Calculated properties

DFT (PBEsol) run on Cd₃S₂Se (P6₃mc) finished: cell volume per atom = 25.9 Å^3/atom
PET-OMat-S+D3(BJ) (machine-learned potential) run on U3Sb4 (I-43d), +2.4% biaxial strain in the (111) plane finished: E_strained − E_unstrained = 10.64 meV per atom, mean biaxial stress (tension positive) = 2.694 GPa
HSE06 hybrid DFT run on chalcopyrite CdSnP2 (I-42d), +3.6% shear strain between [110] and [001] finished: average nearest-neighbor distance = 2.523 Å, shortest P nearest-neighbour distance = 2.502 Å, largest P–ligand distance in the first coordination shell = 2.594 Å
DFT-LDA run on GeSn₂Se₂Te (Fmm2) (remark: doubtful: it includes the strain energy of another functional's geometry) finished: ΔEf = -0.35 eV/atom
r2SCAN meta-GGA run on Pd₄Ag₅ (C2/m) finished: ΔEf = -0.07 eV/atom
DD-r2SCANH run on ScSbSe3 (P21/m), +1.6% biaxial strain in the (001) plane, other dimensions held finished: calculated lowest direct bandgap = 1.679 eV
r2SCAN meta-GGA run on PdCo₂Pt₅Ni₂ (P2/m), +1% uniaxial strain along [100] finished: cell volume per atom = 13.7 Å^3/atom
r2SCAN meta-GGA run on Zr₂Ru₃Ni (R3̄m) finished: density of electronic states g(E) within roughly 0.2 eV on either side of the Fermi level = 1.064 states/eV per atom
SevenNet-l3i5 (machine-learned potential) run on ordered Cu₂CdSn₀.₅Si₀.₅SSe₃ (Cm) finished: cell volume per atom = 23.3 Å^3/atom
PET-OMat-S (machine-learned potential) run on Ni₇Sn (Fm3̄m) finished: ΔEf = -0.03 eV/atom
r2SCAN meta-GGA run on IrPtSi₂ (Pmc2₁) finished: a = 3.546 Å, b-axis length = 6.047 Å, cell parameter along the c axis = 5.459 Å, crystallographic density Dx = 12.58 g/cm3, average nearest-neighbor distance = 2.403 Å
rVV10 run on LuOBr (Pmmn), on the lattice of ScOBr finished: electron effective mass m* = 0.50 mₑ
DFT-LDA run on cubic K₂SnCl₆, +1% biaxial strain in the (001) plane finished: E_strained − E_unstrained = 0.453 meV per atom, mean biaxial stress (tension positive) = 0.280 GPa
rVV10 run on C₁₂H₂₄N₂Se₂ (P1̄) finished: VRH shear modulus G = 4.87 GPa, polycrystalline Young's modulus (Hill) = 12.88 GPa, Voigt-Reuss-Hill Poisson ratio ν_VRH = 0.324
DFT-LDA run on ordered Al₀.₅In₀.₅S (R3m) finished: VRH shear modulus G = 38.64 GPa, polycrystalline Young's modulus (Hill) = 96.67 GPa, single-crystal elastic constant C11 = 120.0 GPa, single-crystal elastic constant C12 = 38.50 GPa, single-crystal elastic constant C13 = 33.54 GPa, single-crystal elastic constant C33 = 131.1 GPa
DFT (PBEsol) run on Zr₅Bi (Cmmm) finished: cell volume per atom = 22.4 Å^3/atom
PBE0 run on Ca₂AsI (P3m1) finished: calculated band gap = 3.51 eV
vdW-DF2 run on CaCuO2 (Cmmm), at 8 GPa finished: calculated band gap = 0.00 eV [lab value: CaCuO2 (P4/mmm) at ambient pressure: band gap 1.5 eV]
DFT-LDA run on CO₂ (R3̄c), at 1 GPa finished: electron effective mass m* = 2.10 mₑ
LDA (VWN) run on δ-MoN (P6₃mc), at 5 GPa finished: density of electronic states g(E) within roughly 0.4 eV on either side of the Fermi level = 0.393 states/eV per atom
DFT-LDA run on La2Co2Ga (R-3m), on the lattice of La2Co2Si finished: density of electronic states g(E) within roughly 0.2 eV on either side of the Fermi level = 1.114 states/eV per atom
r2SCAN meta-GGA run on ordered Al₀.₈Ga₀.₂N (I4̄) finished: crystallographic density Dx = 3.878 g/cm3, average nearest-neighbor distance = 1.895 Å, a = 6.947 Å, cell parameter along the c axis = 4.395 Å, N-site bond length averaged over the 4 nearest neighbours = 1.903 Å
DFT (PBEsol) run on V3Ta5 (P4/mmm), +2% biaxial strain in the (001) plane, other dimensions held finished: density of electronic states g(E) within roughly 0.2 eV on either side of the Fermi level = 1.648 states/eV per atom, mean biaxial stress (tension positive) = 8.198 GPa
SevenNet-0 (machine-learned potential) run on Mg2YSbO6 (R3) (remark: without LO-TO splitting) finished: highest optical phonon frequency at Γ = 665 cm^-1
HSE06 hybrid DFT run on RbNCO (R3m) finished: softest optical mode frequency at q = 0 (negative if unstable) = 97.53 cm^-1
DFT (PBEsol) run on ordered GeSe₀.₅Te₀.₅, 2D sheet, +3% uniaxial strain along a shortest lattice vector, other dimensions held finished: average nearest-neighbor distance = 2.598 Å, geometric thickness (center to center of the outermost atoms) = 2.808 Å, shortest Te nearest-neighbour distance = 2.709 Å, largest Te–ligand distance in the first coordination shell = 2.854 Å
r2SCAN meta-GGA run on TiSiC₂ (Pmc2₁) finished: cell volume per atom = 11.5 Å^3/atom
r2SCAN meta-GGA run on Fe₂Pt₅Zn (I4/mmm), spins alternating (100) planes finished: magnetic moment per atom = 0.00 μ_B/atom
MN12-SX run on RaPtCl₆ (R3̄m), +0.75% biaxial strain in the (0001) plane finished: calculated band gap = 3.33 eV
r2SCAN meta-GGA run on FrKMnF5 (Pmmm), +3.6% shear strain between [001] and [100] (remark: doubtful) finished: reciprocal of the direction-averaged inverse hole effective mass = 2.646 mₑ
DFT (PBEsol) run on ordered PbS₀.₆₂₅Se₀.₁₂₅Te₀.₂₅ (P2/m), +1.5% uniaxial strain along [001] finished: E_strained − E_unstrained = 0.842 meV per atom, uniaxial stress (+ tensile, − compressive) = 0.721 GPa
SCAN+rVV10 run on ScVIr₆ (P4/mmm), +2.25% shear strain between [100] and [001] finished: density of electronic states g(E) within roughly 0.2 eV on either side of the Fermi level = 0.706 states/eV per atom